Sr₂TiO₉P₂ [Cc]
functional: r²SCAN+SOC
valence-band spin splitting: 0.00 meV
spin splitting of the conduction band: 0.00 meV

LaKTeS [R3m]
functional: r²SCAN+SOC
valence-band spin splitting: 0.00 meV
spin splitting of the conduction band: 0.00 meV
conduction-band spin-splitting coefficient α: 0.08 eV Å

GaBiSeO₆ [P3̄1c]
functional: r²SCAN+SOC
valence-band spin splitting: 0.00 meV
valence-band spin-splitting coefficient α: 0.00 eV Å
spin splitting of the conduction band: 0.00 meV
conduction-band spin-splitting coefficient α: 0.00 eV Å

YTeF [P4/nmm]
functional: r²SCAN+SOC
valence-band spin splitting: 0.00 meV
valence-band spin-splitting coefficient α: 0.00 eV Å
spin splitting of the conduction band: 0.00 meV
conduction-band spin-splitting coefficient α: 0.00 eV Å

PaSe₂O₆F [C2/c]
functional: r²SCAN+SOC
valence-band spin splitting: 0.00 meV
valence-band spin-splitting coefficient α: 0.00 eV Å
spin splitting of the conduction band: 0.00 meV
conduction-band spin-splitting coefficient α: 0.00 eV Å

cesium calcium bismuth arsenide Cs₂Ca₂BiAs [P4mm]
functional: r²SCAN+SOC
valence-band spin splitting: 0.00 meV
spin splitting of the conduction band: 0.00 meV
conduction-band spin-splitting coefficient α: 0.14 eV Å

AsP₃ [Cm]
functional: r²SCAN+SOC
valence-band spin splitting: 0.00 meV
spin splitting of the conduction band: 23 meV

CsAgPb2Cl6 [P1]
functional: r²SCAN+SOC
valence-band spin splitting: 0.00 meV
valence-band spin-splitting coefficient α: 0.07 eV Å
spin splitting of the conduction band: 420 meV
conduction-band spin-splitting coefficient α: 1.7 eV Å

Ba3Zn5In2O11 [F-43m]
functional: r²SCAN+SOC
valence-band spin splitting: 0.00 meV
spin splitting of the conduction band: 0.00 meV

CaZrGeO5 [C2/c]
functional: r²SCAN+SOC
valence-band spin splitting: 0.00 meV
valence-band spin-splitting coefficient α: 0.00 eV Å
spin splitting of the conduction band: 0.00 meV
conduction-band spin-splitting coefficient α: 0.00 eV Å

LiCs₂SbCl₆ [Fm3̄m]
functional: r²SCAN+SOC
valence-band spin splitting: 0.00 meV
valence-band spin-splitting coefficient α: 0.00 eV Å
spin splitting of the conduction band: 0.00 meV
conduction-band spin-splitting coefficient α: 0.00 eV Å

C₁₁H₄O₃S₂ [P2₁]
functional: r²SCAN+SOC
valence-band spin splitting: 0.00 meV
spin splitting of the conduction band: 0.00 meV